First-principles data

compound	system	functional	remark	result
SiH2Cl2 adsorbed on TiN(111), with a full layer of O in the places of the next N, and H on one O in three	coverage 1.08 per nm², intact	r2SCAN+rVV10	not checked against measurements; an idealized termination	E_ads (negative for stable adsorption) -0.47 eV
atomic F on the (2×1)-reconstructed germanium (100) surface whose dimers each carry one SH and one H, with SH always on the same side of the row	coverage 0.78 per nm²	r2SCAN+rVV10	not checked against measurements; a bond of the surface opens	E_ads (negative for stable adsorption) -3.44 eV; adsorption energy per half F₂ molecule consumed, free F₂ as reference -2.57 eV
Si-alloyed polar Pca2₁ HfO₂ with Si on 6.25% of cation sites	(111) film at -2% biaxial strain, one quasi-random Hf30Si2O64 cell, single domain, axis 1 the long one and 3 along the polarization as counted from fluorite	r2SCAN+rVV10	-	clamped-ion contribution to the piezoelectric constant e33 0.54 C m⁻²; internal-strain part of the piezoelectric stress constant e33 -2.71 C m⁻²; clamped-ion elastic modulus C33 492 GPa
Ru(C₆H₆)(chd)/H₂ thermal ALD process for Ru on Ru(101̄5)	doses: 10 Pa for 2 s then 100 Pa for 10 s, with 5 s purges, chd: 1,3-cyclohexadiene	a mean-field microkinetic model on RPBE//rev-vdW-DF2 (worse than guessing on published processes)	this model missed its lab check; every site acts as a step edge in the model; the precursor already loosens a ligand as it lands; the model has no sink for the precursor's carbon, so any that stays limits growth; self-limited growth	net Ru GPC at 100 °C 0.71 atoms/nm²; net Ru GPC at 200 °C 1.3 atoms/nm²